Calculated properties

HSE06 on r²SCAN+rVV10 geometries gives a free-standing (110) film of 8 cation layers cut from monoclinic (P21/c) Hf0.5Zr0.5O2 (Hf and Zr in alternate planes, in-plane lattice relaxed, with areas as cut, bare) (remark: this method missed its lab check; the k-mesh can miss a band edge) an ionization energy from the bulk VBM averaged over both surfaces of 6.86 eV. r²SCAN+rVV10 gives a freestanding (101)-oriented HfO<sub>2</sub> thin film 8 cation layers thick, cut from the ferroelectric orthorhombic Pca2_1 phase (polar axis c, bare) (remark: the same calculation in HSE06 missed its lab check; it may have no barrier to the lower form; only metastable; the k-mesh can miss a band edge) an IP (bulk VBM, P⁺ surface) of 5.47 eV and a depth of the bulk valence band maximum below the vacuum level of the negative polar face of 8.10 eV.